Formula  Symmetry  Case  Method  Remark  Magnetization M [μ_B/atom]
Tl2RuCl2Br4 (110)  C2/m  11.3 Å thick  HSE06  -  0.22
PtCo3Rh2Al6  Amm2  -  HISS  doubtful  0.31
NbWCo4  F-43m  -  HISS  -  1.32
Fe6PtPdNi2  P4mm  -  BEEF-vdW  -  1.86
γ′-trinickel aluminide (311)  -  6.4 Å thick  PBEsol  -  0.16
Cu4GaFe3S8  C2  -  PBEsol  not the ground state; doubtful: it relaxed to a cell whose proportions differ from the given one's by over 8%  0.65
Co2PtNi9  P-3m1  -  PBEsol  -  0.78
NiAgCu3  Cm  -  r2SCAN  -  0.08
Gd2Te3  Pnma  (100) surface, 11.9 Å film  PBEsol  -  2.80
Fe3As (111)  Pm-3m  4.1 Å thick  HSEsol  -  2.32
TaRu3  -  (0001)-oriented slab, around 9 angstroms thick, outermost ruthenium swapped out for cobalt  LDA  -  0.22
RuCo3Cu4Au  Imm2  -  HSE06  -  0.89
Co2Cu2Ni  C2/m  -  r²SCAN+rVV10  -  0.87
GdScO3  P21/m  (010) surface, 7.7 Å film  HSE12s  -  1.40
Pu2Pd2In  P4/mbm  -  PBEsol+SOC  not the ground state  1.94
ZnMoF6  C2/m  two-dimensional (2D) nanosheet, layer count 2  r2SCAN  -  0.25